Li2BaSiS4 in I-42m by r2SCAN -> depth of absorption at 30.4 nm by TDDFT 160.4 nm, depth of absorption at 58.4 nm by TDDFT 12.7 nm, reflectance at 30.4 nm by TDDFT 0.28 %, reflectance at 58.4 nm by TDDFT 9.3 %, depth of absorption at 30.4 nm over that at 58.4 nm 12.6
Na3OI in No. 221 by r²SCAN+rVV10 -> magnetic moment 0.00 μB/atom
MgHgIn in No. 62 by r2SCAN -> formation energy -0.12 eV/atom
BaGa3Al in No. 119 by r2SCAN -> formation energy -0.47 eV/atom
Ni2AlSi in P4/mmm by PBEsol -> resistivity at 300 K 8.1 μΩ cm
KBiOCl2 in No. 63 by G0W0 from r²SCAN (with r²SCAN's spin-orbit coupling added) -> calculated least direct gap by G0W0 with spin-orbit coupling 5.49 eV, calculated excess of the least direct gap over the band gap by G0W0 with spin-orbit coupling 0.02 eV
LiPtBi in No. 216, wavelength: 450, thickness: 10 by r²SCAN, for the best-conducting or the mean polarisation -> energy of the lowest plasmon for the best-conducting or the mean polarisation 14.38 eV
TlBiF4 in C2/m by r²SCAN+rVV10 -> density 8.46 g/cm³, energy above competing phases 10 meV/atom, cohesive energy 3.83 eV/atom
AgSbBr4 in No. 13 by r²SCAN+rVV10 -> volume 30.7 Å³/atom
CaBeSi in No. 129 by PBEsol -> phonon-limited resistivity at 300 K along the best direction 42.33 μΩ cm, ratio of the highest to the lowest resistivity by direction 4.87, phonon-limited resistivity at 77 K by Ziman's formula 6.27 μΩ cm, rise of the phonon-limited resistivity with temperature at 300 K 0.40 % per K, Drude lifetime of the electrons at 300 K 19.6 fs, plasma energy in PBEsol 2.08 eV
Ra2PbF6 in No. 71 by r²SCAN, of the electrons alone, at long wavelengths -> refractive index 1.600, birefringence 0.005
Li2AgCl3 in No. 164 by r2SCAN -> magnetic moment 0.00 μB/atom